Simulation summary

We ran RPBE//rev-vdW-DF2 on the reaction Ru(acac)2(CO)2(g) + 3/2 [Al(N(CH3)2)3]2(g) → RuAl(s) + 2 Al(N(CH3)2)2(acac)(g) + 5 CH3NCH2(g) + 2 CO(g) + 5/2 H2(g) (acac: acetylacetonate) (remark: this method missed its lab check, putting depositions too far uphill) and found that its electronic contribution to the reaction energy is 3.95 eV, its Gibbs free energy of reaction at 200 °C and 1 bar partial pressure of each gas is -4.04 eV, its Gibbs free energy of reaction at 300 °C and 1 bar partial pressure of each gas is -5.47 eV and its Gibbs free energy of reaction at 400 °C and 1 bar partial pressure of each gas is -6.89 eV.
We ran B2GP-PLYP-D3(BJ)//ωB97X-D3(BJ) on gaseous TiF2⁻ (doublet, anion of: titanium difluoride) and found that its ΔE_el(doublet → quartet) is 0.36 eV.
When initially bare Al(111), after adsorbing 14.5 S per nm² (0.83 nm² cell) is calculated with RPBE//r2SCAN+rVV10 (remark: a rebuilt layer, which a real surface needn't reach; r2SCAN+rVV10 missed its lab check on level shifts), the electronic work function is 3.95 eV and the change in work function from the unmodified surface is -0.07 eV.
We ran DFT-LDA on wurtzite GaN with Y on 16.7% of the cation sites ((0001) film at -2% biaxial strain, one quasi-random Ga40Y8N48 cell, single domain) (remark: not checked against measurements) and found that its e33 is 0.94 C m⁻², its e31 is -0.71 C m⁻², its e15 is -0.51 C m⁻² and its clamped-film piezoelectric coefficient e31,f is -1.08 C m⁻².